DFT results

SnAg2RaSe4 (I222, #23), neutral Se-on-Ag antisite (SeAg), 32-atom supercell, elemental reference states; PET-MAD-S 1.6 (machine-learned potential); formation energy: 0.90 eV
PtSnSe4 (P-3m1, #164), neutral Sn-on-Se antisite (SnSe) (site 1 of 4), 48-atom supercell, elemental reference states; rVV10; formation energy: 0.05 eV
CsMgInAs2 (C2/m), neutral As vacancy (5-fold site), 30-atom cell, from the pure elements; LDA (remark: doubtful: it includes the strain energy of another functional's geometry); formation energy: 2.45 eV
InAlBSb3 (Imm2), neutral In vacancy, 30-atom cell, from the pure elements; PBEsol; formation energy: 0.37 eV
MoW8 (I4/mmm, #139), neutral Mo-on-W antisite (MoW) (next to 2 Mo and 6 W), 27-atom supercell, W-rich conditions; PBEsol; formation energy: 0.01 eV
MoNb7 (P4/mmm, #123), neutral Nb vacancy defect (VNb) (site 4 of 4), 32-atom supercell, Mo-rich conditions; r2SCAN; formation energy: 3.81 eV
Na4TiO4 (sodium orthotitanate) (P-1, #2), neutral O vacancy defect (VO) (site 2 of 4), 36-atom supercell, elemental reference states; MACE-MPA-0+D3(BJ) (machine-learned potential); formation energy: 6.37 eV
Al4InN5 (Imm2, #44), neutral In vacancy defect (VIn), 50-atom supercell, elemental reference states; SevenNet-0 (machine-learned potential); formation energy: 5.25 eV
Nb3As2P (Imm2), neutral Nb vacancy (site 2 of 4), 36-atom cell, from the pure elements; HSE06 (remark: doubtful: it includes the strain energy of another functional's geometry); formation energy: 4.92 eV
Au2BrI (Cmme, #67), neutral I-on-Br antisite (IBr), 32-atom supercell, elemental reference states; rVV10; formation energy: -0.01 eV
TiCo2Pt (P42/mmc), neutral Co vacancy (site 2 of 2), 32-atom cell, from the pure elements; r2SCAN (remark: doubtful); formation energy: 1.65 eV
Al7Cu (P1, #1), neutral Al vacancy defect (VAl) (next to 10 Al and 2 Cu), 32-atom supercell, Al-rich conditions; HSE06 (remark: doubtful: it includes the strain energy of another functional's geometry); formation energy: 0.70 eV
Al3Rh2Ru (P4/mmm, #123), neutral Al vacancy defect (VAl) (14-fold site), 24-atom supercell, elemental reference states; HSE06 (remark: doubtful: it includes the strain energy of another functional's geometry); formation energy: 5.04 eV
GeSi7 (Pmn21), neutral Si-on-Ge antisite, 32-atom cell, Si-rich; PBEsol; formation energy: 0.03 eV
Al3InPAs3 (P3m1, #156), neutral As vacancy defect (VAs) (site 1 of 6), 48-atom supercell, elemental reference states; MACE-MPA-0 (machine-learned potential); formation energy: 2.87 eV
Cu2Al5 (R-3m), neutral Cu vacancy, 49-atom cell, Al-rich; PBEsol; formation energy: 0.67 eV
Ba2CN2Br2 (C2/m), neutral Br interstitial, 28-atom cell, from the pure elements; SevenNet-0+D3(BJ) (machine-learned potential); formation energy: -0.78 eV
AlHf2N MAX phase, neutral N vacancy defect (VN), 32-atom supercell, elemental reference states; rev-vdW-DF2 (remark: doubtful: it includes the strain energy of another functional's geometry); formation energy: 5.00 eV
AuPd14Nb (P4/mmm, #123), neutral Nb-on-Pd antisite (NbPd) (site 2 of 5), 32-atom supercell, elemental reference states; MS1 (remark: doubtful: it includes the strain energy of another functional's geometry); formation energy: -1.63 eV
SnBa3S4 (Pmm2, #25), neutral S-on-Sn antisite (SSn), 32-atom supercell, elemental reference states; r2SCAN; formation energy: 0.16 eV
In4CuMg (I4/mcm, #140), neutral Cu vacancy defect (VCu), 24-atom supercell, elemental reference states; HSE06 (remark: doubtful: it includes the strain energy of another functional's geometry); formation energy: 0.63 eV
Cu4PdCa2Ge3 (P-4m2, #115), neutral Ca vacancy defect (VCa), 30-atom supercell, elemental reference states; mBEEF (remark: doubtful: it includes the strain energy of another functional's geometry); formation energy: 3.45 eV
CoRh4Fe (Pmmm, #47), neutral Rh vacancy defect (VRh) (next to 4 Co and 8 Rh), 48-atom supercell, elemental reference states; r2SCAN; formation energy: 1.70 eV
InSr5Ge2 (Fmmm, #69), neutral Sr vacancy defect (VSr) (14-fold site), 32-atom supercell, elemental reference states; PBEsol; formation energy: 1.54 eV
NbFeIrAl (F-43m), neutral Ir vacancy, 32-atom cell, from the pure elements; SCAN+rVV10 (remark: doubtful: it includes the strain energy of another functional's geometry); formation energy: 3.29 eV
GaBa (R-3m, #166), neutral native Ba interstitial (Ba_{i}), 28-atom supercell, Ba-rich conditions; r2SCAN; formation energy: 1.59 eV
La10In3Sb3 (P-62m), neutral In-on-La antisite (14-fold site), 32-atom cell, from the pure elements; MS1 (remark: doubtful: it includes the strain energy of another functional's geometry); formation energy: 0.55 eV
Mo3Ta2Ti (P4/mmm, #123), neutral Ta vacancy defect (VTa), 24-atom supercell, elemental reference states; mBEEF (remark: doubtful: it includes the strain energy of another functional's geometry); formation energy: 4.65 eV
TiNbRu2 (P4/mmm), neutral Ti-on-Nb antisite, 32-atom cell, from the pure elements; r2SCAN; formation energy: -1.25 eV
CuRu2Ti3 (P4/mmm, #123), neutral Cu-on-Ti antisite (CuTi) (next to 8 Ru), 24-atom supercell, elemental reference states; r2SCAN+SOC (remark: doubtful: it includes the strain energy of another functional's geometry); formation energy: 2.01 eV
AlAgAu2 (P4/mmm, #123), neutral Ag vacancy defect (VAg), 32-atom supercell, elemental reference states; PET-OMat-S (machine-learned potential); formation energy: 0.68 eV
AlIn3N4 (Amm2, #38), neutral N vacancy defect (VN) (next to 2 Al and 2 In), 32-atom supercell, elemental reference states; AM05 (remark: doubtful: it includes the strain energy of another functional's geometry); formation energy: 2.80 eV